We ran HSE06 on a (100)-oriented slab of Al$_{2}$BP$_{3}$ (about 7 Å thick (on the ordered crystal's own axes), with N for the outermost P) and found that its calculated energy gap is 1.38 eV. We ran HISS on the (001) facet of Rh$_{2}$Mo (Pnma) (4.1 Å film) and found that its calculated energy gap is 0.00 eV. When bulk Rh2Mo (ε, hexagonal, P63/mmc) is measured, the band gap is 0 eV (a metal, no gap). When Sn$_{2}$In$_{2}$RuMn (P42$_{1}$2) is calculated with r2SCAN (remark: doubtful: it includes the strain energy of another functional's geometry), the ΔH$_{f}$ is -0.08 eV atom⁻¹. We ran PBEsol on the (010) facet of CrMo$_{4}$W$_{4}$ (Fmmm) (4.7 Å film) and found that its density of electronic states g(E) within roughly 0.2 eV on either side of the Fermi level is 0.982 states/eV per atom.